DFT results

r2SCAN+U run on NaAgPuBr6 (sodium silver plutonium bromide) (P-31c, no. 163) finished: EFG V_zz (Na) = 0.028 ×10²¹ V/m², asymmetry parameter of the electric field gradient at Na = 0.00, magnitude of C_Q(Na) = 0.071 MHz, highest-frequency Na NQR line = 0.035 MHz, EFG V_zz (Ag) = -0.156 ×10²¹ V/m², asymmetry parameter of the electric field gradient at Ag = 0.00